Computed values

Formula; Space group; System; Method; DOS near E_F (about ±0.2 eV) [states/eV per atom]
YRh2B2C; I4/mmm; (100) surface, 9.4 Å film; HSEsol; 0.201
ZrPd5In4; P4/mmm; -; optB88-vdW; 0.420
VHf3NbC5; -; (010) film, about 9 Å thick (on the ordered crystal's own axes), with W for the outermost Nb; PBEsol; 0.286
SrAg2GaSn; Imm2; (010) surface, 9.0 Å film; LDA; 0.599